First-principles data

With AM05, we obtain for AuAlSiSe4 [I-4] a calculated band-gap energy of 1.33 eV.
With revTPSS, we obtain for Cd2Mg2ZnSe5 [R3m] a calculated band-gap energy of 1.24 eV.
Calculations on GaS [P63/mmc] (started as NiAs type) with TASK yield a calculated band-gap energy of 0.00 eV. Measurements on GaS (phase not stated) find a band gap of 2.5 eV (indirect, bulk).
With TPSSh, we obtain for Ca2SnSe2S [#44] (+2.25% biaxial strain in the (001) plane, other dimensions held) a calculated band-gap energy of 1.89 eV.
With DFT-HSE06, we obtain for Ca3BeN2O [#123] a calculated band-gap energy of 2.26 eV.
Calculations on Cs2AsF5 [#107] with GW (G0W0@LDA) yield a calculated band-gap energy of 7.60 eV.
Calculations on Ag2Zn3 [#166] with HISS yield a calculated band-gap energy of 0.00 eV.
With MN12-SX, we obtain for HfSiC2 [#156] (+1% uniaxial strain along [0001]) a calculated band-gap energy of 1.94 eV.